Calculated properties

1. Ba2RhAg (P63/mmc): vdW-DF3-opt2 volume 37 Å³ per atom
2. monoclinic ordered K0.8Na0.2NbO3 (Pm, no. 6): r²SCANh theoretical band gap 3.3 eV
3. hexagonal LuCu4In (P63mc, no. 186): r2SCAN meta-GGA formation energy -0.3 eV per atom
4. monoclinic MoZn6 (C2/m, no. 12): r2SCAN meta-GGA largest atomic moment 0.72 μB, magnetisation 0.12 T, size of the spin polarisation at Fermi level 25 %, lead of parallel spins over the best other order 25 meV per magnetic atom
5. Mn3Pd20P6 (Fm-3m): r2SCAN meta-GGA shear modulus 41 GPa, Young's modulus 113 GPa
6. tetragonal CaCu2O4 (I41/a, no. 88): r2SCAN meta-GGA lattice thermal conductivity in its best direction at 300 K by the Boltzmann equation in r2SCAN 20.01 W/(m K)
7. B2 RhZn: r2SCAN meta-GGA net magnetic moment 0.0 μB per atom
8. rhombohedral Zn3Al2Se6 (R3, no. 146): AMSET without the carriers' screening of phonons (r²SCAN's bands fitted to HSE06's, with spin-orbit coupling) mobility of holes at 900 K by AMSET 3 cm²/(V s), peak power factor with holes at 900 K by AMSET 5.9 μW/(cm K²), Seebeck coefficient with 10¹⁹ holes per cm³ at 900 K by AMSET 509 μV/K, peak figure of merit with holes at 900 K for an assumed lattice 0.43, mobility of holes at 900 K by AMSET along the second-best axis 1 cm²/(V s), rate at which polar phonons scatter holes in the pure crystal at 900 K 416.4 per ps
9. rhombohedral Pb3CdSe4 (R-3m, no. 166), (01-12) facet: r²SCAN+rVV10 surface energy 0.5 J/m²
10. tetragonal CaIr4Si3 (P4/mmm, no. 123), (001) facet: r2SCAN meta-GGA surface energy 1.4 J/m²
11. Mn5SiB2 (I4/mcm): r2SCAN meta-GGA density 6.64 g/cm³, energy above competing phases 28 meV/atom, cohesive energy 4.50 eV/atom, states at Fermi level 0.52 per eV per atom
12. HoNi2Si3 (I4/mmm): r2SCAN meta-GGA width of the hyperbolic range of photon energy 0.00 eV, chroma C* 7, lightness L* 71, redness a* 7, yellowness b* -1, least plasma energy over polarisations 2.64 eV